r2SCAN ΔSCF on r2SCAN+rVV10 geometries run on monoclinic ZrO2(-111) hydroxylated to 4.5 bridged OH groups/nm², N atom (bonded to 3 Si, and to Zr of the surface) of intact adsorbed trisilylamine, coverage 0.75 per nm² (remark: its lab check passed, but had no case like this) finished: core-level N 1s binding energy (from the vacuum level of the adsorbate-free surface, calibrated to one measured line) = 402.05 eV
r2SCAN ΔSCF on r2SCAN+rVV10 geometries run on bixbyite-phase In2O3(111) after hydroxylation, with 3.4 OH/nm² in bridging positions, N atom (in C8H24N4Ta; bonded to 2 C and Ta, and to In of the surface) of the adsorbed product of the step O-H* + Ta(NMe2)5 → O-Ta(NMe2)4* + HNMe2, coverage 0.56 per nm² (remark: its lab check passed, but had no case like this; the product may have lower forms) finished: core-level N 1s binding energy (from the vacuum level of the adsorbate-free surface, calibrated to one measured line) = 402.27 eV
r2SCAN ΔSCF on r2SCAN+rVV10 geometries run on β-Si3N4(0001) with 6.0 NH2 and 6.0 NH per nm², N atom (in Cl5H5HfN3Si2; bonded to H, Si and Hf) of the adsorbed product of the step Hf-N-H* + Si2Cl6 → Hf-N-Si(SiCl3)Cl2* + HCl (earlier: HfCl4 binds at N-H and loses Cl as HCl, then NH3 replaces the grafted group's Cl with NH2, releasing HCl (three times); SiCl3 = trichlorosilyl), coverage 0.67 per nm² (remark: its lab check passed, but had no case like this; the product may have lower forms) finished: core-level N 1s binding energy (from the vacuum level of the adsorbate-free surface, calibrated to one measured line) = 400.16 eV, core-level N 1s binding-energy shift (relative to the substrate's own line) = -0.26 eV, initial-state part of the N 1s shift (relative to the substrate's own line) = -0.40 eV, final-state (screening) part of the N 1s shift (relative to the substrate's own line) = 0.14 eV
r2SCAN ΔSCF on r2SCAN+rVV10 geometries run on a-HfO2 (6.7 OH/nm²), N atom (in C6H16HfN2; bonded to 2 C and Hf; one of 2 alike) of the adsorbed product of the step O-H* + O-Hf(NEtMe)3* → (O)2Hf(NEtMe)2* + HNEtMe (earlier: Hf(NEtMe)4 binds at O-H and loses NEtMe as HNEtMe), coverage 0.84 per nm² (remark: its lab check passed, but had no case like this; one small patch, and a learned potential made the glass; the product may have lower forms) finished: core-level N 1s binding energy (from the vacuum level of the adsorbate-free surface, calibrated to one measured line) = 401.81 eV
PBEsol ΔSCF on r2SCAN geometries run on TiN(111)/orthorhombic Hf0.5Zr0.5O2/TiN(111) stack with 5.6 additional O atoms per nm², N atom (bonded to 5 Ti at 2.05 to 2.16 Å and 1 La at 2.42 Å; bonded to the added La; 1.1 Å into the electrode from the electrode's outer plane that the polarization points towards) at La on Ti's site (0.3 Å outside the electrode's outer plane that the polarization points towards) in a stack (remark: atoms' shifts narrowly missed their lab check; one small model of the interface; the oxide has a head-to-head domain wall) finished: core-level N 1s binding energy (from the Fermi level, calibrated to one measured line) = 397.37 eV, core-level N 1s binding-energy shift (relative to the mean line inside the electrode without the defect) = 0.13 eV, initial-state part of the N 1s shift (relative to the mean line inside the electrode without the defect) = 0.07 eV, final-state (screening) part of the N 1s shift (relative to the mean line inside the electrode without the defect) = 0.06 eV
r2SCAN ΔSCF on r2SCAN+rVV10 geometries run on TiN(100) (clean surface), surface N atom (bonded to 5 Ti, and to W of the adsorbate; level with the adsorbate-free surface's top heavy atom) beside intact adsorbed WOCl4, coverage 0.86 per nm² (remark: its lab check passed, but had no case like this) finished: core-level N 1s binding energy (from the Fermi level, calibrated to one measured line) = 397.73 eV, core-level N 1s binding-energy shift (relative to the substrate's own line) = 0.51 eV, initial-state part of the N 1s shift (relative to the substrate's own line) = 0.55 eV, final-state (screening) part of the N 1s shift (relative to the substrate's own line) = -0.04 eV
PBEsol ΔSCF on r2SCAN+rVV10 geometries run on AlN(10-10), with one NH2 on each top Al and one H on each top N, surface N atom (bonded to 2 H and Al, and to Mo of the adsorbate; donating an H bond to N; level with the adsorbate-free surface's top heavy atom) beside intact adsorbed MoO2Cl2, coverage 1.08 per nm² (remark: its lab check passed, but had no case like this) finished: core-level N 1s binding energy (from the vacuum level of the adsorbate-free surface, calibrated to one measured line) = 402.62 eV, core-level N 1s binding-energy shift (relative to the substrate's own line) = 1.68 eV
PBEsol ΔSCF on HSE06 geometries run on amorphous Al2O3 film on amorphous InGaZnO4, added N atom (bonded to 1 Ga at 1.78 Å, 2 Al at 1.83 to 1.95 Å and 1 In at 2.34 Å; 0.2 Å into the amorphous Al2O3 from the interface) at an O vacancy with 2 N in place of 2 O beside it (charge 0; 0.6 Å into the amorphous InGaZnO4 from the interface) in a stack (remark: atoms' shifts narrowly missed their lab check; one small model of the interface; includes a wider rearrangement of the stack) finished: core-level N 1s binding energy (on a scale that puts the mean O 1s line of the amorphous Al2O3 at 531 eV, calibrated to one measured line of each element) = 396.59 eV